First-principles data

Si(001)-(2×1) with SB steps having rebonded edges and H passivation away from the reaction site, reaction PH2* + H* → PH* + H2(g) (elimination from an adsorbed fragment; the group's H leaves with the other site's H) at two neighbouring rebonded atoms at a step's foot (Si-PH2 and Si-H), in-plane supercell area 4.73 nm² / transition-state theory on r2SCAN+rVV10 (remark: not checked against measurements; the saddle may be that of another motion) / log₁₀ of the first-order rate constant for barrier crossing at 400 °C, in s⁻¹ -2.1 / log₁₀ of the first-order rate constant for barrier crossing at 600 °C, in s⁻¹ 2.0 / log₁₀ of the first-order rate constant for barrier crossing at 800 °C, in s⁻¹ 4.6 / log₁₀ of the first-order rate constant for barrier crossing at 1000 °C, in s⁻¹ 6.3
clean Si$_{0.5}$Ge$_{0.5}$(001)-(2×1), reaction SiH2Cl2(g) → SiHCl2* + H* (dissociative adsorption) at the two atoms of one dimer (bare Si and bare Si), in-plane supercell area 2.46 nm² / transition-state theory on rev-vdW-DF2//r2SCAN+rVV10 (remark: r2SCAN+rVV10 missed its lab check on barriers; one random arrangement of the alloy) / log k (base 10, s⁻¹) referenced to the adsorbed state, T = 800 °C 10.7 / log k (base 10, s⁻¹) referenced to the adsorbed state, T = 1000 °C 10.9
amorphous SiO2 with 4.1 OH per nm², reaction O-H* + O-ZnMe* → (O)2Zn* + CH4 (later ligand exchange; following O-H* + ZnMe2 → O-ZnMe* + CH4; the grafted Zn is bonded to one O of the surface), 1.45 nm² cell / transition-state theory on rev-vdW-DF2//r2SCAN+rVV10 (remark: r2SCAN+rVV10 missed its lab check on barriers; may be largely strain; one patch of a glass that a learned potential made) / log₁₀ of the first-order rate constant for barrier crossing at 100 °C, in s⁻¹ -3.8 / log₁₀ of the first-order rate constant for barrier crossing at 200 °C, in s⁻¹ -0.5 / log₁₀ of the first-order rate constant for barrier crossing at 300 °C, in s⁻¹ 1.7 / log₁₀ of the first-order rate constant for barrier crossing at 400 °C, in s⁻¹ 3.2